DFT-r2SCAN predicts that silver on the tungsten sublattice at the γus configuration for (110) slip by 1/2[1-11] in cubic W in Im-3m, No. 229 (remark: not checked against measurements; the reference site may not be converged) has a segregation energy at the site closest to the fault plane (negative = bound) of -1.099 eV and a change in fault energy per 1% of sites, estimated for a dilute random solid solution of -56.1 mJ/m².

DFT-PBEsol predicts that the solute Cd on the (111) surface of Pd in Fm-3m (unreconstructed, with the B step (close-packed, with a triangular microfacet), on the vicinal (332) surface with terraces 12.7 Å wide, one Cd per 8.2 Å of step, with Cd in place of a top-layer Pd atom at the step's foot) has a vertical distance above the unrelaxed step edge of -2.08 Å, a lateral distance from the unrelaxed step edge (positive towards the lower terrace) of 0.91 Å and a nearest Cd–Pd separation of 2.72 Å.

rev-vdW-DF2 predicts that the band of the scissor of NH2 bonded to Al (the higher in wavenumber of 2 such; 2 modes per cell) on NH2/NH3-terminated AlN(0001) (3:1 ratio, all surface Al atoms capped) (1.0 nm² cell) (remark: the slab has an unscreened polarization field) has an intensity-weighted average harmonic wavenumber of 1548 cm⁻¹.

B2GP-PLYP-D3(BJ)//ωB97X-D3(BJ) gives the gas-phase ion-pair dissociation e⁻ + Si(CF3)Cl3 → Si(CF3)Cl2⁺ + Cl⁻ + e⁻ (remark: not checked against measurements) a thermochemical threshold at 0 K of 9.38 eV.